First-principles data

α-cristobalite SiO2(101) with 4.9 NH2 per nm², reaction N-H* + GaMe3 → N-GaMe2* + CH4 (first ligand exchange), 1.63 nm² cell; HSE06-D3(BJ)//r2SCAN+rVV10 (remark: r2SCAN+rVV10 missed its lab check on barriers; the surface is metastable, as it has a lower form); energy barrier relative to the adsorbed reactants: 1.44 eV; saddle-point energy relative to the reactant asymptote: 0.29 eV; backward activation energy from the adsorbed product complex: 1.65 eV